First-principles data

compound & symmetry & case & method & remark & change in fault energy per 1% of sites, estimated for a dilute random solid solution [mJ/m²] \\
\hline
Hf & P6₃/mmc & Mn substituting for Hf at the I2 intrinsic stacking fault on (0001) & r²SCAN & this method missed its lab check & -9.5 \\